Formula	Symmetry	Case	Functional	Remark	Result
monoclinic MnGe₂I₆	C2/m	-	r2SCAN+rVV10	-	CBM effective mass 1.32 m0
monoclinic Ga₂CuLiSe₂S₂	C2	-	DFT (PBEsol)	-	cell volume per atom 20.4 Å^3/atom
Cu3TaS3Se	R3m	-	PET-MAD-S 1.6 (machine-learned potential)	without LO-TO splitting	highest Γ-point phonon frequency 418 1/cm
orthorhombic tantalum carbide (TaC)	Cmcm	on the lattice of TaB	MS0	-	D(E) averaged from about 0.2 eV below to about 0.2 eV above E_F 0.470 states/eV per atom; average Fermi velocity 6.771 10⁵ m/s
hexagonal Al₂Cu₃La	P6/mmm	-	HSE12s+SOC	-	theoretical band gap 0.00 eV
MgLaAg2	R-3m	-	DFT (PBEsol)	-	cell volume per atom 23.1 Å^3/atom
CoPtCu	P4/nmm	-	EAM (force field)	-	cell volume per atom 12.2 Å^3/atom
tetragonal Zn₂CuAg	I4̄m2	-	DFT (PBEsol)	-	D(E) averaged from about 0.2 eV below to about 0.2 eV above E_F 0.231 states/eV per atom; average Fermi velocity 12.16 10⁵ m/s; G_Hill 27.31 GPa; Hill-averaged Young's modulus 76.29 GPa; c11 141.9 GPa; c12 138.8 GPa
SnSiO4	Pmmm	-	rigid-ion Morse (force field)	-	lowest optical phonon frequency at Γ (imaginary shown as negative) -255.7 1/cm
trigonal V₅Nb	P3̄m1	-	PET-MAD-S 1.6 (machine-learned potential)	-	B_0 134 GPa
tetragonal Zn₂Au₄YLa₅	I4mm	-	r2SCAN meta-GGA	-	a-axis length 5.292 Å; cell length c 22.34 Å; D_calc 9.036 g/cm^3; average nearest-neighbour interatomic distance 3.183 Å
Sc3RhNi2	P4/mmm	-	SevenNet-l3i5 (machine-learned potential)	-	lowest optical phonon frequency at Γ (imaginary shown as negative) 71.21 1/cm